DFT results

Y3Ag2Zn (space group P4/mmm); r2SCAN meta-GGA; interband ε2 (0.5 eV) 78; interband ε2 (0.75 eV) 53; interband ε2 (1 eV) 29; interband ε2 (1.25 eV) 16; interband ε2 (1.5 eV) 12; interband ε2 (2 eV) 11
MgNiPtGa (space group I-4m2); r2SCAN meta-GGA; interband ε2 (3 eV) 14; interband ε2 (5 eV) 9.0
Y2NbRh3 (space group R-3m); r2SCAN meta-GGA; interband ε2 (0.5 eV) 44; interband ε2 (0.75 eV) 31; interband ε2 (1 eV) 28; interband ε2 (1.25 eV) 27; interband ε2 (1.5 eV) 27; interband ε2 (2 eV) 23
NiIr2Zn5 (space group I4/mmm); r2SCAN meta-GGA; interband ε2 (3 eV) 6.9; interband ε2 (5 eV) 11